compound; symmetry; system; functional; remark; ¹⁷O quadrupolar coupling constant CQ [MHz]; EFG asymmetry parameter η
monoclinic hafnia; P2_1/c, no. 14; V_O-Sc_Hf pair, charge 0, spin 1/2, on the O site with 3 Hf at a mean 2.08 Å, about C1 symmetry, nucleus: O with 3 Hf at 2.05 to 2.11 Å, 2.11 Å from the atom with the most spin; HSE; the sign means little, as η is near 1; -1.36; 0.97